Simulation summary

## Ti₆N₅ (C2/m), Nᵢ⁰ defect, 33-atom cell, N-rich
DFT-LDA results
remark: doubtful: it includes the strain energy of another functional's geometry
defect formation energy: -3.53 eV

## Pt₅Mg₂As₂ (P4/mmm)
r²SCAN results
density of states within about 0.4 eV of the Fermi level: 0.319 states/eV per atom

## MnZr₃Sc₃Sb₂ (P6̄2m), Mn_Zr⁰ defect, 27-atom cell, from the pure elements
r²SCAN results
defect formation energy: 0.10 eV

## Ga₃PAsSb (Cm)
MS0 results
computed gap between filled and empty levels: 0.034 eV

## Co3GaAl2 (P4/mmm), (110) surface, 8.0 Å film
r²SCAN results
remark: doubtful: it includes the strain energy of another functional's geometry
surface energy: 2.16 J/m2

## FeBe₄Si (F4̄3m), Mn_Fe defect, 1 in 8
LMBJ results
computed widest gap near the Fermi level: 0.609 eV
computed gap between filled and empty levels: 0.000 eV

## PdCoSi (P4/nmm)
GGA-PBEsol results
bulk modulus: 213 GPa

## Co₃Yb (R3̄m)
PBEsol+SOC results
remark: 4f moments left out
density of states within about 0.4 eV of the Fermi level: 1.266 states/eV per atom
largest spin moment on one atom: 1.568 μB
largest orbital moment on one atom, in size: 0.135 μB

## Nb₂Sr₂O₇ (C2/m), (110)-oriented surface, 16.9 Å film
HSE results
ionization energy: 7.21 eV

## InCuAg₂S₄ (I4̄)
HSE results
density of states within about 0.2 eV of the Fermi level: 0.615 states/eV per atom

## NaTaBr6 (C2/m), sheet, 1 layer
rVV10 results
ionization energy: 6.95 eV

## PdZr₂H₂, (100) surface slab, about 8 Å thick
GGA-PBEsol results
lattice constant a: 3.161 Å
lattice constant b: 12.55 Å
height between the outermost atoms: 6.586 Å

## CrMo₃Ta₂N₆ (C2/m)
GGA-PBEsol results
energy of formation: -0.81 eV/atom

## Sn₃PdBa (I4mm)
HSE results
density of states within about 0.2 eV of the Fermi level: 0.301 states/eV per atom

## ZnTaTiC, (112̄0) surface slab, about 9 Å thick (on the ordered crystal's own axes), with Hf for the outermost Ti
HSE12s+SOC results
work function: 3.09 eV

## SnAg₂BaS₂Se₂ (C2), (100)-oriented surface, 4.1 Å film
GGA-PBEsol results
computed smallest direct gap: 1.847 eV

## Cd₂RuC₆N₆ (P3̄1m), Se_N defect, 1 in 18
r²SCAN results
computed widest gap near the Fermi level: 1.911 eV
computed gap between filled and empty levels: 0.810 eV

## In₄ZnBa (Cmcm), (110)-oriented surface, 9.0 Å film
HSE12s results
computed band gap: 0.00 eV

## CuK₂Cs₃Sb₂ (C2/m)
HSE results
computed band gap: 1.64 eV

## Mo₂WSe₆, two-dimensional (2D) nanosheet
HSE results
electron affinity: 3.55 eV

## IrSF, Ni substituting for Ir in a sheet, 1 in 12
HSE results
remark: doubtful: differences from other cells or methods may come from unequal k-meshes, smearings or other settings
computed gap between filled and empty levels: 0.377 eV

## GaZnZr₄ (I422), Sn_Ga defect, 1 in 4
rev-vdW-DF2 results
density of states within about 0.4 eV of the Fermi level: 1.194 states/eV per atom

## CoAgK₂H₆ (P3̄m1), (112̄0)-oriented surface, 8.4 Å film
optB88-vdW results
remark: doubtful: it includes the strain energy of another functional's geometry
surface energy: 0.48 J/m2

## Cs₄SSe (R3̄m), V_Cs⁰ defect (10-fold site), 24-atom cell
r²SCAN results
mean outward shift of the defect site's first shell of neighbours: -0.086 Å
largest shift of a host atom: 0.279 Å